trigonal In2N3Sc (P-3m1), (10-10) surface, 5.6 Å thick by PBEsol → WF 5.18 eV
hexagonal GaPd2Sr (P63/mmc), (10-10) surface, 11.3 Å thick by HSEsol → DOS near EF (about ±0.2 eV) 0.451 states/eV per atom
trigonal S3SrY2 (P-3m1) by SevenNet-l3i5 (machine-learned potential) → average volume per atom 23.1 Å³ per atom
MgCuP (P63mc), (10-10) surface, 3.4 Å film by HSE06 → WF 3.90 eV
trigonal F6LiRbSn (P312), H_{i}[0], 27 atoms per supercell by HSE06 (remark: doubtful: two programs disagree under PBEsol) → largest atomic spin magnetic moment 0.173 Bohr magnetons
monoclinic Mo3Ti4 (C2/m) by r2SCAN → formation enthalpy -0.11 eV atom⁻¹
hexagonal Ca3Ga3Ge2Mn (P-62m) by PBEsol (remark: without LO-TO splitting) → highest Γ-point phonon frequency 235 1/cm
cubic CoGaMo (F-43m) by r2SCAN → unit-cell parameter a 5.582 Å